Compound; Space group; System; Method; Remark; Work function φ [eV]
monoclinic RuAsSe(001) surface; No. 14; d_slab = 11.3 Å; TASK; doubtful; 4.7
PdNi intermetallic; -; (11-20) film, ~8 Å thick, outermost Pd replaced by Ru; DFT-r2SCAN; doubtful: this method may have relaxed the cell to another structure than the given one; 4.1
cubic YScIrZn intermetallic; No. 216; (110) face, d_slab = 7.1 Å; vdW-DF3-opt1; -; 3.7
hexagonal AuAg5 intermetallic; No. 189; (10-10) face, d_slab = 8.6 Å; DFT-HSE06; doubtful; 4.1
RuCo2CuAl4; I4/mmm; (100) surface, 5.9 Å film; DFT-HSE06; doubtful; 4.9
tetragonal NiPt intermetallic; No. 141; (001) face, d_slab = 3.8 Å; DFT (LDA); -; 5.8
orthorhombic AgSn2Bi intermetallic; No. 63; (001) face, d_slab = 12.8 Å; GAM; -; 4.0
tetragonal Ti3MoRu2 intermetallic; No. 123; (110) face, d_slab = 8.7 Å; DFT-HSE06; -; 4.5
tetragonal Mg3HfNi4 intermetallic; No. 123; (110) face, d_slab = 6.5 Å; HISS; -; 4.1
Ca6GaAl; I4/mmm; (100) surface, 5.2 Å film; DFT-PBEsol; -; 2.9
CsCl-type CaPd; Pm-3m; (110) surface, 12.3 Å film; DFT-PBEsol; -; 3.1
LaZnAs2; -; (100) film, about 8 Å thick (on the ordered crystal's own axes); vdW-DF-cx; -; 3.9